r²SCAN+rVV10 gives a sheet of Ca2CdI6 [P-31m] (2 layers) an electron affinity of 3.7 eV.

HSE06@PBE predicts that the (001) surface of KSbF6 [Fm-3m] (13.6 Å film) has an electron affinity of 3.7 eV.

r2SCAN meta-GGA gives the (100) surface of Ba2PdPH [P2_1/m] (13.0 Å film) an electron affinity of 1.2 eV.

r²SCAN+rVV10 gives the (110) surface of Rb2PdCl3I [Amm2] (10.3 Å film) an electron affinity of 4.0 eV.

r²SCAN+rVV10 gives the (11-20) surface of SrCaCu2P2 [P-3m1] (4.0 Å film) an electron affinity of 2.5 eV.

PBEsol+SOC gives the (100) surface of zircon-type TmVO4 (3.5 Å film) an electron affinity of 6.4 eV.

HISS predicts that the (001) surface of HfSnO4 [P2/c] (10.5 Å film) has an electron affinity of 3.5 eV.

DFT (PBEsol) gives the (11-20) surface of CaAlAsO [P6_3mc] (3.9 Å film) an electron affinity of 2.6 eV.

r²SCAN+rVV10 predicts that the (010) surface of OsTe2 [Pnnm] (6.4 Å film) has an electron affinity of 4.8 eV.

HSE06 hybrid DFT predicts that the (110) surface of Al2Se3 [Imm2] (14.5 Å film) has an electron affinity of 3.7 eV.

HLE16 gives the (010) surface of Cu2O3 [Fdd2] (5.9 Å film) an electron affinity of 8.4 eV.

mTASK predicts that a sheet of Al2Si2P3Br3 [P31m] (1 layer) (remark: doubtful) has an electron affinity of 2.6 eV.

EV93 gives the (100) surface of LiYS2 [I4_1/amd] (10.8 Å film) an electron affinity of 2.6 eV.

PBEsol+D3 gives the (010) surface of LiCaGaN2 [P2_1/c] (3.4 Å film) an electron affinity of 2.4 eV.

HSE06 hybrid DFT gives the (010) surface of HgZn2Te3 [Imm2] (13.2 Å film) an electron affinity of 3.7 eV.

HSE06 hybrid DFT predicts that the (110) surface of Cs2CrF6 [Fm-3m] (6.3 Å film) has an electron affinity of 5.2 eV.

HISS gives the (100) surface of PbS2 [Pnnm] (10.8 Å film) an electron affinity of 3.7 eV.

rev-vdW-DF2 gives a free-standing 2D crystal of matlockite-type BiOBr (2 layers) an electron affinity of 5.1 eV.

rVV10 gives the (100) surface of Ba2Cu2O3 [C2/m] (6.5 Å film) an electron affinity of 2.0 eV.

DFT-LDA predicts that the (110) surface of Ba2AuP [Fm-3m] (8.3 Å film) has an electron affinity of 3.1 eV.

DFT-LDA gives the (10-10) surface of Cs2PbCl6 [P-3m1] (12.6 Å film) an electron affinity of 4.9 eV.

WC gives a neutral V_S center (site 1 of 3) in a sheet of Pt2S3Se (36-atom cell) (remark: doubtful) an electron affinity of 4.9 eV.

HISS gives the (110) surface of KBaSb [F-43m] (17.3 Å film) an electron affinity of 2.0 eV.

vdW-DF3-opt1 predicts that the (010) surface of HgZn4S2Te3 [Cm] (6.2 Å film) has an electron affinity of 4.0 eV.